Calculated properties

With r2SCAN, we obtain for SrMnN (space group P42/mmc) a magnetic moment per atom of 0.00 μB per atom.

With r2SCAN+rVV10, we obtain for rhombohedral FeAsO₃ (space group R3̄, #148) a magnetic moment per atom of 0.00 μB per atom.